First-principles data

reactant-side complex (gas-phase protolysis, PtF6 + PH3 → Pt(PH2)F5 + HF), triplet multiplicity
functional: ωB97X-D3(BJ)
Pt-F internuclear distance for the bond broken in going from reactants to products: 2.01 Å
Pt-F MBO (bond broken on reaction): 0.43
H-P internuclear distance for the bond broken in going from reactants to products: 1.40 Å
H-P MBO (bond broken on reaction): 0.95
r_Pt–P (bond formed during the reaction): 3.27 Å
Mayer bond order of the new Pt–P bond made by the reaction: 0.00

the product complex of the gas-phase ligand exchange PtF6 + BCl3 → PtClF5 + BCl2F, triplet
functional: ωB97X-D3(BJ)
Pt-F internuclear distance for the bond broken in going from reactants to products: 3.45 Å
Pt-F MBO (bond broken on reaction): 0.00
B-Cl internuclear distance for the bond broken in going from reactants to products: 3.29 Å
B-Cl MBO (bond broken on reaction): 0.00
r_Pt–Cl (bond formed during the reaction): 2.28 Å
Mayer bond order of the new Pt–Cl bond made by the reaction: 0.75